Simulation summary

With HSE06 at r²SCAN's lattice, we obtain for an Al-on-Si substitution adjacent to a C-on-Si substitution in alpha-quartz silicon(IV) oxide (P3<sub>2</sub>21) (charge -1, C1 symmetry, local vibrational mode: the 2nd highest of 5, in a phonon gap) (remark: its lab check passed, but had no case like this) a wave number within the harmonic approximation of 990 cm^-1.
Calculations on the band of the Si-H stretch of SiH bonded to three Si (3 modes per cell) at the reacting site after the step Si-H* + MoO2Cl2 → Si-MoO2Cl* + HCl on Si(111) with a full monolayer of H in on-top sites (1.2 nm² cell) with r²SCAN+rVV10 (remark: the product may have lower forms) yield a harmonic vibrational frequency (intensity-weighted average) of 2171 cm^-1, an anharmonic wavenumber ν̃_anh (Morse approximation) of 2092 cm^-1 and a harmonic frequency with H replaced by D of 1561 cm^-1.
Calculations on a vacancy of O next to interstitial H in monoclinic HfO2 (P21/c) (charge -2, at a 4-fold site of O, C1 symmetry, local vibrational mode: the 2nd highest of 3) with r²SCAN yield a wave number within the harmonic approximation of 1216 cm^-1, a harmonic vibrational frequency of the deuterated defect (H → D) of 883 cm^-1 and a harmonic wavenumber after ¹⁶O → ¹⁸O isotopic substitution of one oxygen atom 2.23 Å from the defect's hydrogen of 1214 cm^-1.
With rev-vdW-DF2, we obtain for the band of the Si-N stretch of NH2 bonded to Si (mixed with the motion of the slab's own bonds; 2 modes per cell) at the reacting site before the step N-H* + SiMe2(NMe2)2 → N-SiMe2(NMe2)* + HNMe2 on β-Si3N4(0001) with 6.0 NH2 and 6.0 NH per nm² (1.5 nm² cell) (remark: such values missed their lab check in r2SCAN+rVV10) a harmonic vibrational frequency (intensity-weighted average) of 811 cm^-1.
Calculations on the band of the antisymmetric Hf-O stretch of O bonded to two Al and Hf (mixed with the skeletal bend at Al bonded to six O; one mode per cell) at the reacting site after the step O-H* + O-HfCl3* → (O)2HfCl2* + HCl (earlier: HfCl4 binds at O-H and loses Cl as HCl) on hydroxylated α-Al<sub>2</sub>O<sub>3</sub>(0001) surface with 15.3 bridging OH groups per nm² (1.4 nm² cell) with r²SCAN+rVV10 (remark: such values missed their lab check in r2SCAN+rVV10; the product may have lower forms; less sure, as it couples to atoms that were held) yield a wave number (harmonic) of 777 cm^-1 and a harmonic frequency with H replaced by D of 794 cm^-1.
Calculations on a Cl-on-C substitution adjacent to an interstitial H atom in 4H-carborundum (P6<sub>3</sub>mc) (4H polytype, charge +1, C1 symmetry, local vibrational mode: the 2nd highest of 3, a bend or wag of H across its bond to Si) with RPBE at r²SCAN's lattice yield a wave number within the harmonic approximation of 1372 cm^-1.